Computed values

Er-doped, O-deficient tetragonal HfO₂ (P42/nmc) with Er on 6.25% of cation sites and compensating vacancies on 1.56% of O sites, ε_xx = ε_yy = 0% referred to the polar phase's (001) plane, this phase's own lowest-energy orientation, one SQS realization, Hf₃₀Er₂O₆₃; r²SCAN+rVV10 (remark: the tetragonal cell is distorted, and is tetragonal only on average); effective coordination number (ECN) of Er 7.4; average bond length of Er 2.307 Å; effective coordination number (ECN) of Hf 6.5; average bond length of Hf 2.129 Å; effective coordination number (ECN) of O 3.3; average bond length of O 2.138 Å
Pca2₁ Hf₀.₅Zr₀.₅O₂ with 6.25% Er on cation sites, compensated by vacancies on 1.56% of O sites, (111) thin film under -2% biaxial strain, one quasirandom Hf₁₅Zr₁₅Er₂O₆₃ supercell; r²SCAN+rVV10; effective coordination number (ECN) of Er 6.4; average bond length of Er 2.233 Å; effective coordination number (ECN) of Hf 6.7; average bond length of Hf 2.117 Å; effective coordination number (ECN) of Zr 6.6; average bond length of Zr 2.129 Å
O-deficient, Er-doped monoclinic HfO₂ (P21/c), 6.25% of cation sites holding Er and 1.56% of O sites empty for charge neutrality, fully relaxed, single Hf₃₀Er₂O₆₃ SQS; r²SCAN+rVV10; effective coordination number (ECN) of Er 6.8; average bond length of Er 2.256 Å; effective coordination number (ECN) of Hf 6.6; average bond length of Hf 2.122 Å; effective coordination number (ECN) of O 3.4; average bond length of O 2.129 Å